Simulation summary

Task: estimate the ωB97X-D3(BJ) result for gaseous AlH2(CF3)⁻ (doublet, anion of: dihydrido(trifluoromethyl)aluminium).
Answer: Al-H distance (center to ligand) 1.625 Å, Al-C distance 2.083 Å, C-Al-H angle 106 degrees and H-Al-H angle 114 degrees

Task: estimate the collision-limit rate theory on ωB97M-V//ωB97X-D3(BJ) result for the protonolysis reaction AlF₃ + (CH₃)₂NNH₂ → Al(CH₃N(CH₃)NH)F₂ + HF in the gas phase (remark: this method missed its lab check on rates; no saddle was found, and the real rate may be far lower; the pair may be trapped as a complex).
Answer: log10 of an upper bound on the reaction probability per collision (100 °C, high-pressure limit) -8.5, log10 of an upper bound on the reaction probability per collision (200 °C, high-pressure limit) -6.9, log10 of an upper bound on the reaction probability per collision (300 °C, high-pressure limit) -5.8 and log10 of an upper bound on the reaction probability per collision (400 °C, high-pressure limit) -5.0

Q: What does ωB97M-V//ωB97X-D3(BJ) give for the gas-phase dissociative ionization e⁻ + MoH2F → MoH2⁺ (rearranged) + F + 2 e⁻ (remark: not checked against measurements)?
A: The thermochemical threshold energy at 0 K is 12.23 eV.

Q: What does r²SCAN+rVV10 give for polar Pca2₁ Hf₀.₅Zr₀.₅O₂ containing Eu on 18.8% of cation sites together with compensating O-site vacancies on 4.69% of O sites (fully relaxed Hf₁₃Zr₁₃Eu₆O₆₁ supercell, one special quasi-random structure) (remark: not checked against measurements; the polar phase is strongly distorted; a more distorted form of the stress-free polar phase is lower)?
A: The Hill bulk modulus is 197 GPa and the Hill shear modulus is 81 GPa.

Q: What does ωB97M-V//ωB97X-D3(BJ) give for the gas-phase dissociative electron attachment e⁻ + EtC≡CEt → CH3CH2CC⁻ + C2H5 (parent molecule: 3-hexyne) (remark: not checked against measurements)?
A: The thermochemical threshold energy at 0 K is 2.47 eV.

Task: estimate the r2SCAN meta-GGA result for an interstitial H atom near the interface of a SiO₂ layer on Si(110) (7.5 Å into the Si from interface 2, bonded to 2 Si at charge +1, bonded to 1 Si at charge -1, Fermi level at the VBM of Si, against H2 molecules) (remark: one site in one model; not checked against measurements).
Answer: formation energy (charge +1) 1.07 eV, formation energy (charge 0) 1.72 eV and formation energy (charge -1) 2.19 eV

Q: What does r²SCAN+rVV10 give for one Ti atom on free-standing pristine monolayer InSe (where it lands)?
A: The Bader charge of Ti is 0.92 e and the shortest Ti-Se distance is 2.68 Å.

Task: estimate the LAK + defect scattering theory result for In on Si's site in TiSi2 in Fddd (with a the shortest axis and c the longest) (remark: not checked against measurements).
Answer: residual resistivity in the dilute limit (averaged over directions) 6.05 μΩ cm per at.%

Task: estimate the r²SCAN+rVV10//rev-vdW-DF2 result for the conversion of adsorbed CH₃N(C)CH₃ and adsorbed oxygen into adsorbed CH₃N(C)CH₂ and adsorbed OH on Ru(0001) (remark: the same calculation in rev-vdW-DF2 missed its lab check).
Answer: activation barrier from the separately adsorbed reactants 1.91 eV

Task: estimate the HSE06 (relaxed in HSE06) result for substitutional F at the O site in amorphous InGaZnO₄ (O site originally coordinated by Ga (1.92 Å) and three Zn (1.94, 1.99, 2.06 Å), EF at the CBM, referenced to ½F₂ and ½O₂) (remark: a learned potential made the glass; not checked against measurements; one site in one model).
Answer: formation energy (charge +1) -0.29 eV and formation energy (charge -1) 1.19 eV

Q: What does r2SCAN meta-GGA give for an O vacancy occupied by a single H atom in amorphous In-Ga-Zn-O (In:Ga:Zn = 1:4:1) (H attached to Ga at a distance of 1.53 Å, q = -1, no O closer to H than the one at 2.50 Å) (remark: a learned potential made the glass; this method's wavenumbers just missed their lab check)?
A: The highest harmonic wavenumber of H is 2087 cm-1 and the Bader charge of H is -0.41 e.

Q: What does optB88-vdW//r²SCAN+rVV10 give for an inhibitor layer of butylphosphonic acid (bound by BuPO3H2 → PC4H10O3* + ½ H2) on bare Mo(110) (1.54 nm² cell) (remark: r2SCAN+rVV10 missed its lab check on layers' densities and losses; its electronic state is in doubt)?
A: The saturation coverage (until sites run out or further molecules gain over 2.0 eV less than the first) is 5.9 molecules per nm².

Q: What does r2SCAN meta-GGA give for an additional H atom in a-Pd₈₀Si₂₀ (averaged over supercells, no ZPE correction) (remark: this method missed its lab check on diffusion barriers; a learned potential made the glass)?
A: The solution energy at the most stable site (per atom, from H2 gas) is -0.14 eV.

Task: estimate the r2SCAN meta-GGA result for a free-standing [21̄1̄0] NW (diameter 1.23 nm) of hexagonal Os in P6₃/mmc, hexagonal (23 atoms per unit cell, T = 300 K, transport along the wire axis, projected onto atomic spheres) (remark: magnetic here, unlike the bulk, perhaps spuriously; functionals differ widely on its moments; its moments gain little, and may vanish with more k-points).
Answer: share of the ballistic conductance (on the undercoordinated atoms) 69.0 %

Task: estimate the r2SCAN meta-GGA result for nitrogen incorporated in place of oxygen in an amorphous In-Ga-O network (In-to-Ga ratio of 1 to 2) (q = 0, d(N–Ga) = 1.93, 1.94 Å, d(N–In) = 2.19 Å) (remark: a learned potential made the glass).
Answer: Bader charge of that N -1.15 e

Q: What does r²SCAN+rVV10 give for an N atom (in a molecule with no bond to the surface; bonded to 2 C and Si; accepting an H bond from O) of intact adsorbed SiMe3(NEt2) on OH-terminated amorphous SiO₂ (4.1 OH nm⁻²) (0.69 nm⁻² coverage) (remark: one small patch, and a learned potential made the glass; the surface is metastable, as it has a lower form; at best metastable, as a reacted form is lower)?
A: The bond length N-C is 1.48 Å, the bond length N-Si is 1.79 Å, the hydrogen-bond length from H to its acceptor (accepted from O) is 1.59 Å and the height above the adsorbate-free surface's top heavy atom is 1.4 Å.

Q: What does DD-PBE0 on r²SCAN+rVV10 geometries give for rutile TiO₂ with 1 Ti replaced by Sc and 1 by Sb in a supercell of 8 formula units (minimum-energy configuration among those examined, no residual stress, sp. gr. C2/m) (remark: not checked against measurements)?
A: The computed band gap is 3.44 eV.

Task: estimate the B2GP-PLYP-D3(BJ)//ωB97X-D3(BJ) result for the gas-phase dissociative ionization e⁻ + SiH3Ph → SiH3⁺ + Ph + 2 e⁻ (remark: not checked against measurements).
Answer: thermochemical threshold energy at 0 K 12.18 eV

Q: What does DD-PBE0 on r²SCAN geometries give for interstitial Ru in amorphous Si₂N₂O (q = -1, midgap Fermi level, mean over the most stable site in each supercell) (remark: not checked against measurements; a learned potential made the glass; the guest binds to a flaw of the glass in some cells; the glass settled further in some cells)?
A: The solution energy (against a free Ru atom) is -2.69 eV.

Task: estimate the DFT (PBEsol) result for ZnO in the B4 (wurtzite) structure (film orientation (0001), biaxial strain -3%, switching path: uniform, via layered hexagonal) (remark: the same calculation in r2SCAN+rVV10 missed its lab check; real films switch at far lower fields).
Answer: intrinsic coercive field from the path's steepest slope (forward) 46.6 MV/cm and intrinsic coercive field from the path's steepest slope (backward) 46.6 MV/cm

Task: estimate the r²SCAN-D4//PBE0-D3(BJ) result for the gas-phase reaction Ti(CH3CH(CH3)O)4 → TiH(CH3CH(CH3)O)3 + CH3C(CH3)O (remark: not checked against measurements).
Answer: reaction enthalpy at 298 K 206.2 kJ/mol

Q: What does PBEsol on r²SCAN geometries give for interstitial Mo in amorphous NbN (largest interstitial voids as initial sites, relaxed, arithmetic mean over sites) (remark: not checked against measurements; a learned potential made the glass; the glass settled further at some sites)?
A: The solution energy (against bulk Mo) is 0.46 eV.

Q: What does r²SCAN + one-dimensional multiphonon theory with HSE06 coupling give for Os replacing Si in 4H-SiC (h configuration on the Si sublattice, M(q = 0) = 0 μ_B, M(q = -1) = 1 μ_B) (remark: such values missed their lab check badly, and real capture can be far faster)?
A: The direct multiphonon capture cross-section at 300 K (electron capture at charge 0) is 6.7e-15 cm².

Q: What does PBEsol ΔSCF on r²SCAN+rVV10 geometries give for a C atom (bonded to 2 H, C and Al, and to Ni of the surface) of intact adsorbed AlEt3 on bare NiSi(010), in the setting Pnma, whose b is the shortest axis (coverage 0.89 per nm²) (remark: its lab check passed, but had no case like this; the thin slab distorts; the surface is metastable, as it has a lower form; at best metastable, as a reacted form is lower)?
A: The core-level C 1s binding energy (from the Fermi level, calibrated to one measured line) is 283.81 eV.